Calculations on pseudomorphic Rh on Os(0001) (1 monolayer) with r2SCAN+rVV10 yield a surface work function of 5.04 eV, a min. distance, first deposited layer to substrate osmium atoms of 2.64 Å, a first-layer Bader charge per atom of -0.11 e, a magnitude of the Hirshfeld spin population N↑ − N↓ per atom in the top layer of 0.38 μB and a top-layer d-band centroid relative to the Fermi energy of -2.02 eV. With RPBE on rescaled r2SCAN geometries, we obtain for a freestanding [110]-oriented nanowire, 1.57 nm in diameter, of Cu (Fm-3m) (43 atoms/cell) (remark: this method missed its lab check on elements' work functions) a Φ of 4.33 eV. Calculations on γ-TiAl(110) (Al-terminated) with an atomic Br adlayer (cell cross-section 1.37 nm^2) with rev-vdW-DF2 yield a work function Φ at 0.7 nm⁻² of 4.46 eV, a mean Bader charge per adsorbate at 0.7 per nm² of -0.81 e, a work function Φ at 2.9 nm⁻² of 4.79 eV and a mean Bader charge per adsorbate at 2.9 per nm² of -0.79 e. With rev-vdW-DF2, we obtain for AlCl adlayer on the Al/Co-terminated CoAl(110) surface (cell cross-section 0.91 nm^2) a work function Φ at 8.8 nm⁻² of 4.91 eV, a mean Bader charge per adsorbate at 8.8 per nm² of 0.85 e, a work function Φ at 9.9 nm⁻² of 4.94 eV and a mean Bader charge per adsorbate at 9.9 per nm² of 0.77 e. Calculations on a freestanding [0001]-oriented nanowire, 0.79 nm in diameter, of Pd2Si (P-62m) (12 atoms per unit cell, composition Pd8Si4) with r2SCAN meta-GGA (remark: this method missed its lab check on elements' work functions) yield a Φ of 4.57 eV. With rev-vdW-DF2, we obtain for an adlayer of CN on Si-terminated HfSi(210) (axes b < c < a) (1.07 nm² cell) (remark: at best metastable in rev-vdW-DF2; lies above a mixture of thinner and denser layers in rev-vdW-DF2) a work function Φ at 8.4 nm⁻² of 6.76 eV and a mean Bader charge per adsorbate at 8.4 per nm² of -1.00 e. With rev-vdW-DF2, we obtain for an adlayer of CH3O on Al/Ni-terminated NiAl(110) (0.94 nm² cell) a work function Φ at 5.3 nm⁻² of 2.89 eV, a mean Bader charge per adsorbate at 5.3 per nm² of -0.90 e, a work function Φ at 6.4 nm⁻² of 2.70 eV, a mean Bader charge per adsorbate at 6.4 per nm² of -0.90 e, a work function Φ at 7.5 nm⁻² of 2.84 eV and a mean Bader charge per adsorbate at 7.5 per nm² of -0.88 e. With r2SCAN+rVV10, we obtain for pseudomorphic Ru on Ir(110) (1 monolayer) a surface work function of 4.42 eV, a min. distance, first deposited layer to substrate iridium atoms of 2.57 Å, a first-layer Bader charge per atom of 0.21 e, a magnitude of the Hirshfeld spin population N↑ − N↓ per atom in the top layer of 0.77 μB and a top-layer d-band centroid relative to the Fermi energy of -1.61 eV.